Simulation summary

Within PBEsol, CsFeF₆ (R-3, rhombohedral) is found to have a harmonic mean of the directional hole effective masses of 5.511 m_0, a G_H of 6.06 GPa, a polycrystalline Young's modulus (Hill) of 15.76 GPa, an elastic stiffness constant C11 of 24.22 GPa, an elastic stiffness constant C12 of 7.80 GPa and an elastic stiffness constant C13 of 5.38 GPa.

Ca₇In₃O₂ (Cmmm, orthorhombic) (at 1.5 GPa) was studied in MACE-MPA-0 (machine-learned potential), where its mean atomic volume equals 24 Å³ per atom.